crystal; symmetry; functional; remark; enthalpy of formation [eV atom⁻¹]
TiIrCoAl; P4mm; LDA; doubtful: it includes the strain energy of another functional's geometry; -0.77
MoWCl6Br2; Imm2; rVV10; -; -1.01